Crystal, Space group, System, Functional, Remark, Result
luzonite Ga3AlAs4, P-43m, "C on As's site, an ordered alloy, with the pure elements as reservoirs", rev-vdW-DF2 with HSE06 band edges, not checked against measurements, formation energy ΔEf with the Fermi level at the center of the bandgap 1.80 eV; stable charge state q at midgap EF -1 e
Ge4SeS3, P-1, "oxygen interstitial, ordered alloy, chemical potentials referenced to the elemental phases", rev-vdW-DF2 with HSE06 band edges, a lower state may be missing; not checked against measurements, formation energy ΔEf with the Fermi level at the center of the bandgap -1.18 eV; stable charge state q at midgap EF 0.00 e
stibnite Sb2S3, -, "magnesium at the antimony position, 4c Wyckoff site, 6 S neighbors at an average of 2.84 Å, chemical potentials referenced to the elemental phases (Δμi = 0)", DFT-HSE06, not checked against measurements, formation energy ΔEf with the Fermi level at the center of the bandgap -2.08 eV; stable charge state q at midgap EF -1 e; charge-state +1 formation energy (EF at the VB maximum) -2.24 eV; charge-state -1 formation energy (EF at the VB maximum) -1.16 eV
rocksalt PbSe, Fm-3m, "antimony at the selenium position, atoms exchanged with reservoirs of the pure elements", rev-vdW-DF2 with HSE06 band edges, not checked against measurements, formation energy ΔEf with the Fermi level at the center of the bandgap 1.65 eV; stable charge state q at midgap EF -1 e
fluorite CeO2, -, "nickel interstitial, atoms exchanged with reservoirs of the pure elements", rev-vdW-DF2 with HSE06 band edges, a lower state may be missing; not checked against measurements, formation energy ΔEf with the Fermi level at the center of the bandgap 1.81 eV; stable charge state q at midgap EF 1 e
rhombohedral LaAlO3, R-3c, "fluorine interstitial, atoms exchanged with reservoirs of the pure elements", rev-vdW-DF2 with HSE06 band edges, a lower state may be missing; not checked against measurements, formation energy ΔEf with the Fermi level at the center of the bandgap 0.70 eV; stable charge state q at midgap EF -1 e
Zn4SeS3, P-43m, "antimony at the sulfur position, ordered alloy, chemical potentials referenced to the elemental phases", rev-vdW-DF2 with HSE06 band edges, not checked against measurements, formation energy ΔEf with the Fermi level at the center of the bandgap 3.16 eV; stable charge state q at midgap EF -1 e
MgZnSe2, P-4m2, "tellurium at the selenium position, ordered alloy, chemical potentials referenced to the elemental phases", rev-vdW-DF2 with HSE06 band edges, not checked against measurements, formation energy ΔEf with the Fermi level at the center of the bandgap 0.90 eV; stable charge state q at midgap EF 0.00 e
anosovite-type Ta3N5, -, "selenium at the nitrogen position, occupying 8f with 3 Ta neighbours averaging 2.01 Å, pure elements as chemical-potential references", rev-vdW-DF2 with HSE06 band edges, not checked against measurements, formation energy ΔEf with the Fermi level at the center of the bandgap 1.88 eV; stable charge state q at midgap EF 1 e
HfSiO4, I41/amd, "scandium at the silicon position, atoms exchanged with reservoirs of the pure elements", DFT-HSE06, a hybrid suits this metal reservoir poorly; not checked against measurements, formation energy ΔEf with the Fermi level at the center of the bandgap 0.95 eV; stable charge state q at midgap EF -1 e; charge-state -1 formation energy (EF at the VB maximum) 4.57 eV
Al2SbAs, P-4m2, "boron at the arsenic position, ordered alloy, chemical potentials referenced to the elemental phases", r²SCAN+rVV10 with HSE06 band edges, not checked against measurements, formation energy ΔEf with the Fermi level at the center of the bandgap 3.29 eV; stable charge state q at midgap EF -2 e
zinc-blende ZnSe, F-43m, "interstitial Ar, with the pure elements as reservoirs", r²SCAN with HSE06 band edges, a lower state may be missing; not checked against measurements, formation energy ΔEf with the Fermi level at the center of the bandgap 3.92 eV; stable charge state q at midgap EF 0.00 e
galena (PbS), Fm-3m, "P on Pb's site, with the pure elements as reservoirs", rev-vdW-DF2 with HSE06 band edges, not checked against measurements, formation energy ΔEf with the Fermi level at the center of the bandgap 1.80 eV; stable charge state q at midgap EF 1 e
α-Bi2Te3, -, "cobalt interstitial, atoms exchanged with reservoirs of the pure elements", rev-vdW-DF2 with HSE06 band edges, a lower state may be missing; not checked against measurements, formation energy ΔEf with the Fermi level at the center of the bandgap 1.31 eV; stable charge state q at midgap EF 1 e
Dy2O3, Ia-3, "lithium at the dysprosium position, Wyckoff 8a site with 6 O neighbours, mean distance 2.28 Å, chemical potentials set to the elemental phases", r²SCAN with HSE06 band edges, the guest's 4f shell is frozen; not checked against measurements, formation energy ΔEf with the Fermi level at the center of the bandgap 6.48 eV; stable charge state q at midgap EF -2 e
Mg3CdTe4, P-43m, "interstitial Ti, an ordered alloy, in the growth that favours it most, with chemical potentials relative to the elements of -0.69 eV for Ti", r²SCAN+rVV10 with HSE06 band edges, a lower state may be missing; not checked against measurements, formation energy ΔEf with the Fermi level at the center of the bandgap 1.84 eV
HfZrO4, P-1, "platinum at the hafnium position, ordered alloy, chemical potentials referenced to the elemental phases", DFT-HSE06, a hybrid suits this metal reservoir poorly; not checked against measurements, formation energy ΔEf with the Fermi level at the center of the bandgap 10.52 eV; stable charge state q at midgap EF 0.00 e; charge-state +2 formation energy (EF at the VB maximum) 9.65 eV; charge-state +1 formation energy (EF at the VB maximum) 9.68 eV; charge-state 0 formation energy (EF at the VB maximum) 10.52 eV; charge-state -2 formation energy (EF at the VB maximum) 16.41 eV
cubic Sc2O3, Ia-3, "interstitial W, with the pure elements as reservoirs", rev-vdW-DF2 with HSE06 band edges, a lower state may be missing; not checked against measurements, formation energy ΔEf with the Fermi level at the center of the bandgap 4.92 eV; stable charge state q at midgap EF 1 e
Ge4Se3S, P-1, "phosphorus at the selenium position, ordered alloy, Wyckoff position 2i, CN = 3 (Ge), d_avg = 2.56 Å, Δμ = 0 relative to the pure elements", rev-vdW-DF2 with HSE06 band edges, not checked against measurements, formation energy ΔEf with the Fermi level at the center of the bandgap 0.84 eV; stable charge state q at midgap EF -1 e
Aurivillius-phase SrBi2Ta2O9, Cmc21, "iridium at the strontium position, atoms exchanged with reservoirs of the pure elements", r²SCAN with HSE06 band edges, not checked against measurements, formation energy ΔEf with the Fermi level at the center of the bandgap 8.44 eV; stable charge state q at midgap EF 1 e
Ga3AlP4, P-43m, "silicon at the phosphorus position, ordered alloy, chemical potentials referenced to the elemental phases", rev-vdW-DF2 with HSE06 band edges, not checked against measurements, formation energy ΔEf with the Fermi level at the center of the bandgap 1.54 eV; stable charge state q at midgap EF -1 e
rhombohedral Bi2Se3, R-3m, "interstitial C, with the pure elements as reservoirs", rev-vdW-DF2 with HSE06 band edges, a lower state may be missing; not checked against measurements, formation energy ΔEf with the Fermi level at the center of the bandgap 3.88 eV; stable charge state q at midgap EF 2 e
MgZnO2, Pmc21, "potassium at the magnesium position, ordered alloy, chemical potentials referenced to the elemental phases", rev-vdW-DF2 with HSE06 band edges, not converged with the cell's size; not checked against measurements, formation energy ΔEf with the Fermi level at the center of the bandgap 4.96 eV; stable charge state q at midgap EF -1 e
InAlP2, P-4m2, "argon interstitial, atoms exchanged with reservoirs of the pure elements", DFT-HSE06, a lower state may be missing; not checked against measurements, formation energy ΔEf with the Fermi level at the center of the bandgap 4.77 eV; stable charge state q at midgap EF 0.00 e; charge-state +2 formation energy (EF at the VB maximum) 3.68 eV; charge-state 0 formation energy (EF at the VB maximum) 4.77 eV